Calculated properties

In7 P5 Sb2 [P1], neutral vacancy on the P sublattice (site 4 of 5), 28 atoms per supercell, pure elements as reference; PBEsol+D3 (remark: doubtful: it includes the strain energy of another functional's geometry); ΔEf 2.38 eV